{"formula": "SnSi5 (tin silicide)", "sg": "C2/m", "case": "(100) plane strained biaxially by -3%", "xc": "GFN1-xTB (tight binding)", "elastic strain energy [meV per atom]": 19.36, "average in-plane stress (tensile positive) [GPa]": -4.233}
{"formula": "Fe3Ag3Se4", "sg": "Cm", "xc": "PET-OMat-S (machine-learned potential)", "cell volume per atom [Å3/atom]": 21}
{"formula": "ordered Mn3Al0.5Ga0.5C", "sg": "Fm-3m", "case": "+1.6% uniaxial strain parallel to [111]", "xc": "DFT-LDA", "magnetic moment [μB/atom]": 0.7}
{"formula": "ErAs (erbium arsenide)", "sg": "Fm-3m", "xc": "r2SCAN+D3(BJ)", "DOS within ~0.2 eV of EF [states/eV per atom]": 3.493, "mean magnitude of the group velocity on the Fermi surface [10⁵ m/s]": 0.561, "spin polarization P close to the Fermi level [%]": -95.90, "largest on-site spin moment [μ_B]": 2.747}
{"formula": "4H-SiC", "sg": "P63mc", "xc": "HSE06@PBE", "calculated smallest direct gap [eV]": 4.422, "experiment": "SiC (3C, F-43m): smallest direct gap = 6.0 eV (298 K)"}
{"formula": "KLaZr2O6 (potassium lanthanum zirconium oxide)", "sg": "P4/mmm", "xc": "GGA-PBE", "cell volume per atom [Å3/atom]": 14}
{"formula": "TiPdSi2 (titanium palladium silicide)", "sg": "Pmn21", "case": "(001) plane strained biaxially by -3%", "xc": "PET-OMat-S (machine-learned potential)", "cell volume per atom [Å3/atom]": 14}
{"formula": "Cu", "sg": "Fm-3m", "xc": "GGA-PBE", "bulk modulus K [GPa]": 141, "experiment": "bulk modulus = 140 GPa (293 K, soft)"}